The (010) facet of V₃B₄ (space group No. 71) (7.5 Å film) was studied in GGA-PBEsol, where its workfunction equals 4.66 eV.
Within SevenNet-0 (machine-learned potential), YPd2Sb (space group P63/mmc) is found to have an E_f of -0.94 eV/atom.
A film, in (100) orientation, of MgSnN₂ (about 9 Å thick ({10-10} on the underlying hexagonal axes), with Pb for the outermost Sn) was studied in GGA-PBEsol (remark: doubtful: the gap is so narrow that the bands may be crossed or inverted), where its theoretical band-gap energy equals 0.11 eV.
Within r²SCAN, Ga₄AlAsSb₄ (space group No. 8) is found to have a mean atomic volume of 27.8 Å³/atom.
Within GGA-PBEsol, Zr₃NbTi₂Ge₄ (space group No. 38) is found to have a DOS within ~0.4 eV of EF of 0.756 states/eV per atom and an enthalpy of mixing ΔH_mix from the P4/mbm end members Zr₂TiGe₂ and Nb₂TiGe₂ of 6.822 meV/atom.
Within GGA-PBEsol, Ta₃AsP₂ (space group No. 187) is found to have a frequency of the lowest Γ-point optical mode (negative values denote imaginary frequencies) of 127.3 cm-1.
A film, in (100) orientation, of Zr₂AlSi₂ (about 8 Å thick (on the ordered crystal's own axes), with Sn for the outermost Al) was studied in N12-SX, where its theoretical band-gap energy equals 0.00 eV.
ScAl₂N₃ (space group No. 156) was studied in PBEsol0, where its theoretical maximum gap around the Fermi energy equals 4.886 eV and its theoretical gap between the highest occupied and lowest unoccupied levels equals 4.886 eV.
Within HSE, the (10-10) facet of V₂ZnN (space group No. 194) (12.4 Å film) is found to have a workfunction of 4.09 eV.
Hf3CSb (space group Cmcm) was studied in MS0, where its theoretical band-gap energy equals 0.00 eV.
Within GGA-PBEsol, the (100) facet of Ni₂Cu (space group No. 15) (9.5 Å film) is found to have a mean nearest-neighbour distance of 2.396 Å, a slab thickness d between the centres of the outermost atoms of 8.224 Å and a shortest interatomic distance of 2.356 Å.
Within LDA, a freestanding sheet of SnGeS₃ (space group No. 14) (2 layers) is found to have an ionization potential of 5.59 eV.
Iodine on the tellurium site (I(Te)) in Nb₅Te₄ (space group No. 87) (1 in 12) was studied in SevenNet-l3i5 (machine-learned potential) (remark: doubtful: it relaxed to a cell whose proportions differ from the given one's by over 8%), where its substitution energy equals 0.88 eV.
Within r²SCAN, the (0001) surface of Sr3RhN3 (space group P63/m) (10.5 Å film) is found to have a workfunction of 2.84 eV.
A neutral oxygen vacancy defect (Vac(O)) (next to 1 Hf and 2 Ti) in HfTi₂SiO₈ (space group No. 35) (48-atom cell) was studied in GGA-PBEsol (remark: doubtful: the moment doesn't fit the electron count, so bands are partly filled on this k-mesh), where its theoretical maximum gap around the Fermi energy equals 1.908 eV and its theoretical gap between the highest occupied and lowest unoccupied levels equals 0.000 eV.
Sn₅S₆ (space group No. 12) was studied in HISS, where its theoretical band-gap energy equals 0.87 eV.
The (100) facet of Sn₂HgBi₂ (space group No. 2) (17.6 Å film) was studied in LDA, where its DOS within ~0.2 eV of EF equals 0.489 states/eV per atom.
The (111) surface of L12 ZrPt3 (space group Pm-3m) (9.2 Å film) was studied in r²SCAN, where its workfunction equals 5.09 eV.
Tantalum on the titanium site (Ta(Ti)) in orthorhombic CaTiO₃ (12.5% Ta) was studied in HLE16 (remark: doubtful: the moment doesn't fit the electron count, so bands are partly filled on this k-mesh), where its theoretical maximum gap around the Fermi energy equals 2.310 eV and its theoretical gap between the highest occupied and lowest unoccupied levels equals 0.000 eV. When undoped CaTiO3 (orthorhombic, Pnma) is measured, the band gap is 3.6 eV.
The (10-10) facet of Rh₃Sn (space group No. 194) (14.5 Å film) was studied in r2SCAN+SOC, where its surface energy per unit area equals 1.43 J m⁻².
Lanthanum on the zirconium site (La(Zr)) in ZrSnSe₄ (space group No. 36) (1 in 6) was studied in r2SCAN+D3(BJ), where its unit cell dimension a equals 3.883 Å, its b equals 15.36 Å, its length of lattice vector c equals 10.90 Å, its average of the 8 shortest interatomic distances from the doping site equals 3.041 Å and its change in average atomic volume equals 2.208 %.
Within LDA, a neutral aluminum vacancy defect (Vac(Al)) (site 3 of 3) in InAl₅P₆ (space group No. 21) (24-atom cell, from the pure elements) (remark: doubtful: it includes the strain energy of another functional's geometry) is found to have a formation enthalpy of 5.16 eV.
Phosphorus on the nitrogen site (P(N)) in Ga₄NAs₂Sb (space group No. 82) (1 in 4) was studied in r²SCAN, where its unit cell dimension a equals 5.579 Å, its length of lattice vector c equals 10.97 Å, its average of the 4 shortest interatomic distances from the doping site equals 2.337 Å and its change in average atomic volume equals 3.380 %.
Within SOGGA, the (100) facet of In₂AlN₂As (space group No. 44) (7.3 Å film) is found to have an ionization potential of 5.14 eV.